Simulation summary

| Crystal | System | Theory | Remark | Result |
|---|---|---|---|---|
| Si-O bond breaking by acid hydrolysis (H<sub>3</sub>O⁺, aqueous) in the Si(OSiH<sub>3</sub>)(OH)<sub>2</sub>-OSiH<sub>3</sub> cluster model of SiO<sub>2</sub> | extra explicit waters: 4, etchant: 1 M, mechanism: associative | ωB97M-V/SMD//B3LYP-D4 | this method missed its lab check; in ωB97M-V/SMD it lies below a neighboring minimum, so is no barrier from that side; probably too high, as the hydronium must stay beside the bond | G(TS1) − G(separated reactants) for Si–O formation at 25 °C 69.0 kJ mol⁻¹; ΔG(separated reactants → TS2) at 25 °C (H transfer) 73.4 kJ mol⁻¹; free energy of TS3 with respect to the isolated reactants at 25 °C for Si–O bond cleavage with 2 hydrogen transfers 81.1 kJ mol⁻¹ |
| the aqueous oxidation of the Si-As bond of SiH2(OH)-AsH2 (a cluster model of arsenic-doped silicon) by H2O2 with HCl | 3 further explicit waters, etchant at 1 mol/L, its parts already together, multistep oxidation | ωB97M-V/C-PCM//B3LYP-D4 | this method missed its lab check; no saddle was found, so a constrained structure stands in for it | G(TS1) − G(separated reactants) for Si–O formation at 25 °C 49.3 kJ mol⁻¹ |
| Si-C bond rupture in the SiF<sub>3</sub>-CH<sub>2</sub>F model cluster by F⁻(aq), representing a pristine or plasma-processed low-k film | extra explicit waters: 3, etchant: 1 M, mechanism: associative | DLPNO-CCSD(T)/CBS//B3LYP-D4 plus ωB97M-V/SMD solvation | this method missed its lab check; no saddle was found, so a constrained structure stands in for it | G(TS1) − G(separated reactants) for Si–F formation at 25 °C 32.4 kJ mol⁻¹ |
| the aqueous cleavage of the Si-Si bond of SiF3-SiF3 (a cluster model of silicon) by F⁻ | 3 further explicit waters, etchant at 1 mol/L, associative path | r²SCAN-D4/SMD//B3LYP-D4 | this method missed its lab check; no saddle was found, so a constrained structure stands in for it | ΔG‡(TS1) vs. separated reactants (Si–O formation + H transfer, 25 °C) 12.9 kJ mol⁻¹ |
| reaction of HF and H<sub>3</sub>O⁺ with GeH(GeH<sub>3</sub>)<sub>2</sub>-GeH<sub>3</sub> in water breaking the Ge-Ge bond (cluster model of Ge) | dissociative (D) path, 3 added explicit waters, 1 M preassembled etchant | LC-ωPBE-D3(BJ)/SMD//B3LYP-D4 | this method missed its lab check | Gibbs energy of the first transition state relative to the separated reactants (Ge-Ge breaks and 2 H transfers, 25 °C) 175.2 kJ/mol; intermediate-state free energy ΔG measured from the separate reactants at 25 °C (bond ruptured, nothing bound in its place) 131.4 kJ mol⁻¹; ΔG(separated reactants → product complex) at 25 °C 37.6 kJ mol⁻¹ |
| the aqueous cleavage of the Ge-Ge bond of GeH(GeH3)(OH)-GeH3 (a cluster model of germanium) by NH2O⁻ | 3 further explicit waters, etchant at 1 mol/L, associative path | LC-ωPBE-D3(BJ)/SMD//B3LYP-D4 | this method missed its lab check; no saddle was found, so a constrained structure stands in for it | G(TS1) − G(separated reactants) for Ge–O formation at 25 °C 22.7 kJ mol⁻¹ |
| Si–Ge oxidation reaction between HO<sub>2</sub>⁻ and the Si(GeH<sub>3</sub>)<sub>2</sub>F–GeH<sub>3</sub> molecular cluster model of SiGe in aqueous solution | stepwise oxidation mechanism, 3 additional explicit waters, etchant concentration 1 mol/L | ωB97M-V/C-PCM//B3LYP-D4 | this method missed its lab check; no saddle was found, so a constrained structure stands in for it; a structure keeps a stray imaginary mode | G(TS1) − G(separated reactants) for Si–O formation at 25 °C 30.4 kJ mol⁻¹ |
| aqueous oxidation of the Si-Si bond of SiH2-SiH2 in the ring SiH2(SiH2)4 (a cluster model of amorphous silicon) by H2O2 | stepwise oxidation mechanism, 3 additional explicit waters, etchant concentration 1 mol/L | PBE0-D3(BJ)/SMD//B3LYP-D4 | this method missed its lab check; in ωB97M-V/SMD it lies below a neighboring minimum, so is no barrier from that side | free energy of activation from the separated reactants to the first transition state at 25 °C (Si–O bond formation with 2 hydrogen transfers) 91.1 kJ mol⁻¹ |
| aqueous-phase scission of the scandium–oxygen bond in Sc(OH)F(H<sub>2</sub>O)-OSc(OH)<sub>2</sub>(H<sub>2</sub>O) (a molecular model for Sc<sub>2</sub>O<sub>3</sub>) by the F⁻ ion | explicit solvation by 3 further H2O, 1 mol dm⁻³ etchant, mechanism in which the metal first coordinates the new ligand | ωB97M-V/C-PCM//B3LYP-D4 | this method missed its lab check; includes the metal's uptake of water; the metal may hold too few waters; forms with a further bridge, which can be much lower, were left out | G(TS1) − G(separated reactants) for Sc–F formation at 25 °C -70.8 kJ mol⁻¹; Gibbs energy of the Sc–O cleavage transition state (TS2) at 25 °C measured from the reactants at infinite separation -86.2 kJ mol⁻¹ |
| aqueous-phase scission of the germanium–silicon bond in GeH<sub>2</sub>(SiH<sub>3</sub>)-SiH<sub>3</sub> (a molecular model for SiGe) by the F⁻ ion | 1 M etchant, +6 explicit H2O, direct reaction, no adduct formed | ωB97M-V/C-PCM//B3LYP-D4 | this method missed its lab check; no saddle was found, so a constrained structure stands in for it | free energy of activation for step 1 (Ge-Si bond rupture with Ge-F bond formation) relative to the separate reactants at 25 °C 163.3 kJ mol⁻¹; G(TS2) − ΣG(isolated reactants) for the Ge–O bond-forming step at 25 °C 166.5 kJ mol⁻¹ |
| HF attack on a SiH<sub>2</sub>(GeH<sub>3</sub>)-GeH<sub>3</sub> cluster representing SiGe with Si–Ge bond rupture in aqueous medium | 1 extra explicit H2O, etchant concentration 1 mol/L, stepwise via adduct | ωB97M-V/SMD//B3LYP-D4 | this method missed its lab check; no saddle was found, so a constrained structure stands in for it; in ωB97M-V/SMD it lies below a neighboring minimum, so is no barrier from that side | ΔG‡(TS1) vs. separated reactants (Si–F formation + H transfer, 25 °C) 128.0 kJ mol⁻¹ |
| peroxyacetic acid/HF oxidation of the Ge-Ge bond in Ge(GeH<sub>3</sub>)<sub>2</sub>(OH)-GeH<sub>3</sub>, a cluster model of germanium, in water | stepwise oxidation mechanism, with 3 additional explicit waters, etchant as a preformed complex at 1 M | r²SCAN-D4/SMD//B3LYP-D4 | this method missed its lab check; no saddle was found, so a constrained structure stands in for it | ΔG‡(TS1) vs. separated reactants (Ge–O formation + H transfer, 25 °C) 55.5 kJ mol⁻¹ |
| aqueous F⁻/NH<sub>4</sub>⁺ cleavage of the Ge–Ge bond in GeH(GeH<sub>3</sub>)<sub>2</sub>–GeH<sub>3</sub>, a cluster model for germanium | reactants plus 3 explicit H2O, preformed etchant complex conc. 1 M, direct non-adduct route | ωB97M-V/SMD//B3LYP-D4 | this method missed its lab check; no saddle was found, so a constrained structure stands in for it; in ωB97M-V/SMD it lies below a neighboring minimum, so is no barrier from that side | free energy of TS1 (forming Ge-F, breaking Ge-Ge) relative to isolated reactants at 25 °C 142.2 kJ mol⁻¹ |
| aqueous-phase scission of the silicon–germanium bond in SiF<sub>3</sub>-Ge(GeH<sub>3</sub>)<sub>3</sub> (a molecular model for SiGe) by the F⁻ ion | extra explicit waters: 3, etchant: 1 M, mechanism: associative | ωB97M-V/C-PCM//B3LYP-D4 | this method missed its lab check; no saddle was found, so a constrained structure stands in for it | G(TS1) − G(separated reactants) for Si–F formation at 25 °C 36.7 kJ mol⁻¹ |
| HF attack on a Ge(SiH<sub>3</sub>)(OH)F-SiH<sub>3</sub> cluster representing SiGe with Ge–Si bond rupture in aqueous medium | extra explicit waters: 3, etchant: 1 M, mechanism: associative | ωB97M-V/SMD//B3LYP-D4 | this method missed its lab check; in ωB97M-V/SMD it lies below a neighboring minimum, so is no barrier from that side | ΔG‡(TS1) vs. separated reactants (Ge–F formation + H transfer, 25 °C) 27.0 kJ mol⁻¹ |
| the aqueous cleavage of the Si-N bond of Si(NH2)F2-N(SiH3)2 (a cluster model of silicon nitride) by F⁻ with NH4⁺ | 3 further explicit waters, etchant at 1 mol/L, its parts already together, associative path | PBE0-D3(BJ)/SMD//B3LYP-D4 | this method missed its lab check; the vibrations don't confirm a saddle | G(TS1) − G(separated reactants) for Si–F formation at 25 °C 31.6 kJ mol⁻¹ |
| Si–N bond cleavage in Si(OH)<sub>3</sub>-NHSiH<sub>3</sub> (silicon nitride cluster model) via acid hydrolysis with aqueous H<sub>3</sub>O⁺ | no added explicit waters, c(etchant) = 1 mol dm⁻³, via an associative pathway | PBE0-D3(BJ)/SMD//B3LYP-D4 | this method missed its lab check; no saddle was found, so a constrained structure stands in for it; with so few waters the separated reactants lie too high, so the etchant seems too reactive | G(TS1) − G(separated reactants) for Si–O formation at 25 °C -25.8 kJ mol⁻¹ |
| aqueous-phase Ge–Ge cleavage reaction of GeH<sub>2</sub>(GeH<sub>3</sub>)-GeH<sub>3</sub> (a cluster model for Ge) with F⁻ | 1 M etchant, +6 explicit H2O, direct reaction, no adduct formed | LC-ωPBE-D3(BJ)/SMD//B3LYP-D4 | this method missed its lab check; no saddle was found, so a constrained structure stands in for it; in ωB97M-V/SMD it lies below a neighboring minimum, so is no barrier from that side | free energy of TS1 (forming Ge-F, breaking Ge-Ge) relative to isolated reactants at 25 °C 145.1 kJ mol⁻¹ |
| the aqueous cleavage of the Ge-Si bond of GeH2F-SiH3 (a cluster model of SiGe) by OH⁻ | 3 further explicit waters, etchant at 1 mol/L, associative path | r²SCAN-D4/SMD//B3LYP-D4 | this method missed its lab check; no saddle was found, so a constrained structure stands in for it; in ωB97M-V/SMD it lies below a neighboring minimum, so is no barrier from that side | G(TS1) − G(separated reactants) for Ge–O formation at 25 °C 28.2 kJ mol⁻¹ |
| the aqueous cleavage of the Si-O bond of Si(CH3)2(OH)-OSi(OH)3 (a cluster model of a low-k organosilicate) by H2PO4⁻ | 3 further explicit waters, etchant at 1 mol/L, associative path | r²SCAN-D4/SMD//B3LYP-D4 | this method missed its lab check; in ωB97M-V/SMD it lies below a neighboring minimum, so is no barrier from that side | ΔG‡(TS1) vs. separated reactants (Si–O formation + H transfer, 25 °C) 74.5 kJ mol⁻¹ |
| aqueous cleavage of the Ge-Ge bond of Ge(OH)-Ge at a corner of a ten-atom cage cut from germanium and capped with H, as on a (111) face (a cluster model of germanium) by F⁻ | 1 M etchant, +3 explicit H2O, direct reaction, no adduct formed | r²SCAN-D4/SMD//B3LYP-D4 | this method missed its lab check; no saddle was found, so a constrained structure stands in for it | free energy of TS1 (forming Ge-F, breaking Ge-Ge) relative to isolated reactants at 25 °C 110.0 kJ mol⁻¹ |
| the aqueous cleavage of the Si-O bond of SiH2(SiH3)-OH (a cluster model of silicon) by F⁻ | 3 further explicit waters, etchant at 1 mol/L, associative path | r²SCAN-D4/SMD//B3LYP-D4 | this method missed its lab check | G(TS1) − G(separated reactants) for Si–F formation at 25 °C 45.9 kJ mol⁻¹; ΔG(separated reactants → product complex) at 25 °C 81.4 kJ mol⁻¹ |
| the aqueous oxidation of the Si-Ge bond of Si(GeH3)2(OH)-GeH3 (a cluster model of SiGe) by H2SO5 | 3 further explicit waters, etchant at 1 mol/L, its parts already together, multistep oxidation | LC-ωPBE-D3(BJ)/SMD//B3LYP-D4 | this method missed its lab check; in ωB97M-V/SMD it lies below a neighboring minimum, so is no barrier from that side | free energy of activation from the separated reactants to the first transition state at 25 °C (Si–O bond formation with 2 hydrogen transfers) 61.8 kJ mol⁻¹ |
| the aqueous cleavage of the Ge-O bond of GeH(GeH3)2-OH (a cluster model of germanium) by water | 3 further explicit waters, in pure water, associative path | PBE0-D3(BJ)/SMD//B3LYP-D4 | this method missed its lab check; in ωB97M-V/SMD it lies below a neighboring minimum, so is no barrier from that side | free energy of activation from the separated reactants to the first transition state at 25 °C (Ge–O bond formation with 2 hydrogen transfers) 94.4 kJ mol⁻¹; Gibbs free energy of TS2 (Ge–O bond cleavage with 2 H transfers) relative to the separated reactants at 25 °C 93.6 kJ mol⁻¹ |